First-principles data

formula & case & functional & remark & result \\
\hline
O vacancy with added N near the amorphous SiO$_2$/amorphous InGaZnO$_4$ interface & 0.8 Å into the amorphous InGaZnO4 from interface 1 & DFT-HSE06 & one site in one model; not checked against measurements & binding energy (positive if bound) relative to a free N atom (charge +1 before and after) 4.35 eV; binding energy (positive if bound) relative to a free N atom (charge 0 before and after) 5.22 eV \\
O vacancy with added N near the amorphous Al$_2$O$_3$/amorphous InGaZnO$_4$ interface & 0.6 Å into the amorphous Al2O3 from interface 1 & DFT-HSE06 & one site in one model; not checked against measurements & binding energy (positive if bound) relative to a free N atom (charge 0 before and after) 6.15 eV \\
an O vacancy with added N near the interface of amorphous Al2O3 on amorphous InGaZn4O7 & 1.0 Å into the amorphous InGaZn4O7 from interface 1 & DFT-r2SCAN & one site in one model; includes a wider rearrangement of the stack; not checked against measurements & binding energy (positive if bound) relative to a free N atom (charge +1 before and after) 4.06 eV \\
an O vacancy with added N near the interface of amorphous Al2O3 on bixbyite In2O3(001) & 5.2 Å into the amorphous Al2O3 from interface 1 & DFT-HSE06 & one site in one model; a nearby site is lower; a lower state of another sort isn't counted; a lower structure may be missing; includes a wider rearrangement of the stack; not checked against measurements & binding energy (positive if bound) relative to a free N atom (charge +2 before and after) 5.05 eV \\
an O vacancy with added N near the interface of amorphous Al2O3 on amorphous InGa3Zn2O8 & 4.9 Å into the amorphous InGa3Zn2O8 from interface 1 & DFT-r2SCAN & one site in one model; a lower structure may be missing; includes a wider rearrangement of the stack; not checked against measurements & binding energy (positive if bound) relative to a free N atom (charge +2 before and after) 2.55 eV; binding energy (positive if bound) relative to a free N atom (Fermi level at mid-gap of amorphous InGa3Zn2O8) 2.55 eV \\
O vacancy with added N near the amorphous Al$_2$O$_3$/amorphous In$_3$GaZn$_2$O$_8$ interface & 0.4 Å into the amorphous Al2O3 from interface 1 & HISS & one site in one model; a lower structure may be missing; not checked against measurements & binding energy (positive if bound) relative to a free N atom (charge +2 before and after) 0.57 eV; binding energy (positive if bound) relative to a free N atom (Fermi level at the VBM of amorphous In3GaZn2O8) 0.57 eV; binding energy (positive if bound) relative to a free N atom (Fermi level at mid-gap of amorphous In3GaZn2O8) 0.57 eV; binding energy (positive if bound) relative to a free N atom (Fermi level at the CBM of amorphous In3GaZn2O8) 4.10 eV \\
O vacancy with added N near the amorphous HfO$_2$/amorphous InGa$_3$Zn$_2$O$_8$ interface & 0.2 Å into the amorphous HfO2 from interface 1 & DFT-HSE06 & one site in one model; includes a wider rearrangement of the stack; a lower structure may be missing; the passivant doesn't stay bonded at the defect; not checked against measurements & binding energy (positive if bound) relative to a free N atom (Fermi level at the VBM of amorphous InGa3Zn2O8) 7.68 eV; binding energy (positive if bound) relative to a free N atom (Fermi level at mid-gap of amorphous InGa3Zn2O8) 4.82 eV \\
O vacancy with added N near the amorphous HfO$_2$/amorphous In$_2$O$_3$ interface & 1.3 Å into the amorphous In2O3 from interface 1 & DFT-HSE06 & one site in one model; a nearby site is lower; a lower state of another sort isn't counted; a lower structure may be missing; includes a wider rearrangement of the stack; an unsure charge correction; not checked against measurements & binding energy (positive if bound) relative to a free N atom (Fermi level at the VBM of amorphous In2O3) 7.33 eV; binding energy (positive if bound) relative to a free N atom (Fermi level at mid-gap of amorphous In2O3) 5.29 eV; binding energy (positive if bound) relative to a free N atom (Fermi level at the CBM of amorphous In2O3) 3.26 eV \\
O vacancy with added N near the interface of orthorhombic Hf0.5Zr0.5O2(100) on amorphous SiO2 & 0.7 Å into the orthorhombic Hf0.5Zr0.5O2 from interface 1 & DFT-HSE06 & one site in one model; includes a wider rearrangement of the stack; not checked against measurements & binding energy (positive if bound) relative to a free N atom (charge +2 before and after) 1.94 eV; binding energy (positive if bound) relative to a free N atom (charge +1 before and after) 4.00 eV; binding energy (positive if bound) relative to a free N atom (Fermi level at mid-gap of orthorhombic Hf0.5Zr0.5O2) 2.35 eV \\
O vacancy with added N near the interface of SiO2 on Si3N4 & 0.2 Å into the amorphous Si3N4 from interface 1 & DFT-r2SCAN & one site in one model; the defect moves or rebonds away from this site; not checked against measurements & binding energy (positive if bound) relative to a free N atom (charge +1 before and after) 5.48 eV \\
O vacancy with added N near the amorphous HfO$_2$/amorphous InGaZn$_4$O$_7$ interface & 1.0 Å into the amorphous HfO2 from interface 1 & HISS & one site in one model; the defect moves or rebonds away from this site; a lower structure may be missing; a nearby site is lower; a lower state of another sort isn't counted; includes a wider rearrangement of the stack; not checked against measurements & binding energy (positive if bound) relative to a free N atom (Fermi level at the VBM of amorphous InGaZn4O7) 3.17 eV; binding energy (positive if bound) relative to a free N atom (Fermi level at mid-gap of amorphous InGaZn4O7) 1.47 eV \\
O vacancy with added N near the amorphous Al$_2$O$_3$/amorphous SiO$_2$ interface & 0.6 Å into the amorphous Al2O3 from interface 1 & DFT-r2SCAN & one site in one model; a lower structure may be missing; an unsure charge correction; not checked against measurements & binding energy (positive if bound) relative to a free N atom (charge +2 before and after) 2.46 eV; binding energy (positive if bound) relative to a free N atom (Fermi level at the VBM of amorphous Al2O3) 2.46 eV \\
V_O–N complex near the Si(001)/HfO$_2$ interface & 0.3 Å into the amorphous HfO2 from interface 1, the upper (001) face of Si against HfO2 & DFT-HSE06 & one site in one model; the defect moves or rebonds away from this site; a nearby site is lower; not checked against measurements & binding energy (positive if bound) relative to a free N atom (Fermi level at the CBM of Si) 7.16 eV \\
O vacancy with added N near the amorphous HfO$_2$/amorphous In$_3$GaZn$_2$O$_8$ interface & 0.5 Å into the amorphous In3GaZn2O8 from interface 1 & DFT-r2SCAN & one site in one model; a lower structure may be missing; includes a wider rearrangement of the stack; not checked against measurements & binding energy (positive if bound) relative to a free N atom (charge +2 before and after) 2.81 eV; binding energy (positive if bound) relative to a free N atom (Fermi level at the VBM of amorphous In3GaZn2O8) 3.89 eV \\